Simulation summary

BaSr3Al2Nb2O12 [I4mm] was studied in SevenNet-l3i5 (machine-learned potential) (remark: doubtful: the cell and its end members may not have kept one structure), where its energy of mixing from Sr2AlNbO6 and Ba2AlNbO6 in the P4/mmm structure equals 2.116 meV/atom.